DFT results

Task: estimate the r2SCAN on r2SCAN+rVV10 geometries result for a surface Hf atom (bonded to 6 O, and to I of the adsorbate; 1.8 Å below the adsorbate-free surface's top heavy atom; one of 3 alike) beside reacted HfI4 (split into HfI3 (on Hf and O) and I (on Hf)) on hydroxylated m-HfO2(-111) with terminal and bridging OH coverages of 2.3 and 2.3 nm⁻² (areal coverage of 0.76 per square nanometer) (remark: other products may be lower).
Answer: ground-state Bader charge of Hf 2.61 e, Bader atomic charge q(Hf) in the core-hole final state, hole charge counted 2.71 e and spread of initial-state Hf 4f7/2 binding-energy shifts over like sites (maximum minus minimum) 0.21 eV